{"compound": "Ca₃RhN₃", "space_group": "No. 176", "method": "DFT (PBEsol)", "D_calc [g cm⁻³]": 3.96, "electronic DOS g(EF) [per eV per atom]": 0.57}
{"compound": "YZrSb", "space_group": "No. 129", "method": "r²SCAN+rVV10", "D_calc [g cm⁻³]": 6.61, "E_hull (compound itself excluded from the hull) [meV atom⁻¹]": -36, "E_coh [eV per atom]": 5.35, "electronic DOS g(EF) [per eV per atom]": 0.69}
{"compound": "Mn₂AuHg", "space_group": "No. 225", "method": "r2SCAN meta-GGA", "D_calc [g cm⁻³]": 12.15, "E_hull (compound itself excluded from the hull) [meV atom⁻¹]": 112, "E_coh [eV per atom]": 2.73, "electronic DOS g(EF) [per eV per atom]": 0.43}
{"compound": "HfTi2Sb", "space_group": "I-4", "system": "no spin", "method": "r2SCAN meta-GGA", "D_calc [g cm⁻³]": 8.29, "E_coh [eV per atom]": 5.00, "electronic DOS g(EF) [per eV per atom]": 0.672}
{"compound": "Sc₂Ni₂Sn", "space_group": "No. 71", "method": "r2SCAN meta-GGA", "D_calc [g cm⁻³]": 6.33, "E_hull (compound itself excluded from the hull) [meV atom⁻¹]": 29, "E_coh [eV per atom]": 4.70, "electronic DOS g(EF) [per eV per atom]": 0.62}
{"compound": "CaPtGa", "space_group": "Pnma", "method": "r2SCAN meta-GGA", "D_calc [g cm⁻³]": 8.52, "E_hull (compound itself excluded from the hull) [meV atom⁻¹]": -25, "E_coh [eV per atom]": 4.52, "electronic DOS g(EF) [per eV per atom]": 0.55}
{"compound": "tetraberyllium boride", "space_group": "No. 124", "experiment": "Be4B (tetragonal, P4/nmm): density = 1.94 g/cm³ (theoretical density)", "method": "r²SCAN+rVV10", "D_calc [g cm⁻³]": 1.88, "E_coh [eV per atom]": 4.14, "electronic DOS g(EF) [per eV per atom]": 0.136}
{"compound": "Hf₂Zr₂CN₃", "space_group": "No. 166", "method": "DFT (PBEsol)", "D_calc [g cm⁻³]": 10.42, "electronic DOS g(EF) [per eV per atom]": 0.28}
{"compound": "KSbSe₂", "space_group": "No. 9", "method": "r²SCAN+rVV10", "D_calc [g cm⁻³]": 3.97, "E_hull (compound itself excluded from the hull) [meV atom⁻¹]": 33, "E_coh [eV per atom]": 3.06}
{"compound": "Sc₃ZnC", "space_group": "No. 221", "method": "DFT-LDA", "D_calc [g cm⁻³]": 4.12, "electronic DOS g(EF) [per eV per atom]": 1.31}
{"compound": "cubic perovskite KPaO₃", "method": "r2SCAN meta-GGA", "D_calc [g cm⁻³]": 6.39, "E_coh [eV per atom]": 6.52}
{"compound": "Li₆SrRh₂", "space_group": "No. 191", "method": "r2SCAN meta-GGA", "D_calc [g cm⁻³]": 3.51, "E_coh [eV per atom]": 2.50, "electronic DOS g(EF) [per eV per atom]": 0.273}
{"compound": "Ag₂ZnSiO₄", "space_group": "No. 21", "method": "r2SCAN meta-GGA", "D_calc [g cm⁻³]": 5.54, "E_hull (compound itself excluded from the hull) [meV atom⁻¹]": 46, "E_coh [eV per atom]": 4.48}
{"compound": "Li₂CaC", "space_group": "No. 225", "method": "r2SCAN meta-GGA", "D_calc [g cm⁻³]": 2.29, "E_hull (compound itself excluded from the hull) [meV atom⁻¹]": 597, "E_coh [eV per atom]": 2.74}
{"compound": "TlBi₂Te₂", "space_group": "No. 166", "method": "r²SCAN+rVV10", "D_calc [g cm⁻³]": 8.47, "E_hull (compound itself excluded from the hull) [meV atom⁻¹]": 42, "E_coh [eV per atom]": 2.73}
{"compound": "Na₂BaSnS₄", "space_group": "No. 122", "experiment": "density = 3.498 g/cm³ (tetragonal, single crystal, calculated from X-ray cell)", "method": "r2SCAN meta-GGA", "D_calc [g cm⁻³]": 3.48, "E_hull (compound itself excluded from the hull) [meV atom⁻¹]": -22, "E_coh [eV per atom]": 3.81}
{"compound": "Ca₃In₂N₄", "space_group": "No. 12", "method": "r2SCAN meta-GGA", "D_calc [g cm⁻³]": 4.88, "E_coh [eV per atom]": 4.01}
{"compound": "SrSnF4", "space_group": "P4/nmm", "method": "r²SCAN+rVV10", "D_calc [g cm⁻³]": 5.10, "E_hull (compound itself excluded from the hull) [meV atom⁻¹]": 15, "E_coh [eV per atom]": 4.85}
{"compound": "DyRhBi", "space_group": "No. 189", "method": "r2SCAN meta-GGA", "D_calc [g cm⁻³]": 11.88, "E_hull (compound itself excluded from the hull) [meV atom⁻¹]": -25, "electronic DOS g(EF) [per eV per atom]": 0.49}
{"compound": "KCrF3", "space_group": "I4/mcm", "method": "r²SCAN+rVV10", "D_calc [g cm⁻³]": 3.43, "E_hull (compound itself excluded from the hull) [meV atom⁻¹]": 74, "E_coh [eV per atom]": 4.37}
{"compound": "Li₂VO₂N", "space_group": "No. 44", "method": "r²SCAN+rVV10", "D_calc [g cm⁻³]": 2.90, "E_hull (compound itself excluded from the hull) [meV atom⁻¹]": 32, "E_coh [eV per atom]": 5.15}
{"compound": "TlPb2S2F", "space_group": "P3m1", "method": "rev-vdW-DF2", "D_calc [g cm⁻³]": 7.75}
{"compound": "Lu₇Y₂Pd₆Cu", "space_group": "No. 99", "method": "r2SCAN meta-GGA", "D_calc [g cm⁻³]": 10.12, "E_hull (compound itself excluded from the hull) [meV atom⁻¹]": 30, "E_coh [eV per atom]": 4.90, "electronic DOS g(EF) [per eV per atom]": 0.62}
{"compound": "Li₂Ni₂TiO₅", "space_group": "No. 12", "method": "r²SCAN+U", "D_calc [g cm⁻³]": 4.88, "E_hull (compound itself excluded from the hull) [meV atom⁻¹]": 23}
{"compound": "rhombohedral Cr2S3", "space_group": "R-3", "experiment": "density = 3.77 g/cm³ (rhombohedral); Cr2S3 (phase not stated): cohesive energy = 4.05 eV per atom (heats of formation)", "method": "r2SCAN meta-GGA", "D_calc [g cm⁻³]": 3.86, "E_hull (compound itself excluded from the hull) [meV atom⁻¹]": -55, "E_coh [eV per atom]": 4.21}
{"compound": "C15b CaMgNi₄", "method": "r2SCAN meta-GGA", "D_calc [g cm⁻³]": 5.93, "E_hull (compound itself excluded from the hull) [meV atom⁻¹]": 7, "E_coh [eV per atom]": 3.87, "electronic DOS g(EF) [per eV per atom]": 0.71}
{"compound": "CsRb(OCN)2", "space_group": "Pma2", "method": "r2SCAN meta-GGA", "D_calc [g cm⁻³]": 3.17, "E_coh [eV per atom]": 5.07}
{"compound": "B2 PdAl", "experiment": "density = 7.812 g/cm³ (cubic, phase stable above 1128 K, X-ray)", "method": "r²SCAN+rVV10", "D_calc [g cm⁻³]": 7.86, "E_hull (compound itself excluded from the hull) [meV atom⁻¹]": 34, "E_coh [eV per atom]": 4.98, "electronic DOS g(EF) [per eV per atom]": 0.29}
{"compound": "ZrPO₃N", "space_group": "No. 46", "method": "r²SCAN+rVV10", "D_calc [g cm⁻³]": 4.72, "E_hull (compound itself excluded from the hull) [meV atom⁻¹]": -29, "E_coh [eV per atom]": 6.46}
{"compound": "LaPS", "space_group": "No. 62", "method": "r2SCAN meta-GGA", "D_calc [g cm⁻³]": 4.78, "E_hull (compound itself excluded from the hull) [meV atom⁻¹]": -66, "E_coh [eV per atom]": 5.33}
{"compound": "Ni₆GeTe₂", "space_group": "No. 107", "method": "r2SCAN meta-GGA", "D_calc [g cm⁻³]": 8.72, "E_hull (compound itself excluded from the hull) [meV atom⁻¹]": 50, "E_coh [eV per atom]": 4.21, "electronic DOS g(EF) [per eV per atom]": 0.56}
{"compound": "K2PdCl4", "space_group": "P4/mmm", "experiment": "density = 2.67 g/cm³ (298 K)", "method": "r²SCAN+rVV10", "D_calc [g cm⁻³]": 2.76, "E_coh [eV per atom]": 3.31}